tetragonal Ti3Fe2Al (P4/mmm) | r2SCAN | energy of formation: -0.25 eV per atom
hexagonal Ta2VMn3 (P6_3/mmc) | GAM (remark: doubtful) | energy of formation: -0.08 eV per atom